1. MgSnSb2 [R3m]: DFT-PBEsol electronic density of states near the Fermi level (within about 0.2 eV) 0.163 states/eV per atom, mean Fermi speed 3.646 10⁵ m/s
2. Ta2Nb3C5 [P-6m2]: DFT-PBE electronic density of states near the Fermi level (within about 0.2 eV) 0.779 states/eV per atom